Computed values

When Ag2SbAsS4 (P1) is calculated with r²SCAN+rVV10, the density is 5.18 g/cm³ and the cohesive energy is 3.27 eV/atom. We ran r2SCAN on Mn2Co4SbAs (R-3m) and found that its formation energy is -0.16 eV per atom. We ran r2SCAN on double perovskite Ba2LuNbO6 and found that its formation energy is -3.41 eV per atom. When Co5S4Br2 (P-4m2) is calculated with r²SCAN+rVV10, the formation energy is -0.52 eV per atom.